{"formula": "B6N5P", "sg": "Cm", "xc": "rev-vdW-DF2", "energy of formation [eV/atom]": -0.90}